Computed values

When interstitial N at the metastable form of the coincidence interface of IrAl(110) with O-terminated α-quartz SiO2(0001) (one solute atom per 1.27 nm², matched at 10:6 surface cells, rotated by 0°, SiO2 strained by 1.4% and -0.6%) is calculated with DFT-r2SCAN (remark: not checked against measurements; an idealized interface, with no sites tried inside the SiO2; the partner has distorted; the clean interface may be only metastable; the host has moments that may be an artifact), the most negative segregation energy from an interstitial site in bulk IrAl (negative if segregation is favoured) is -3.74 eV.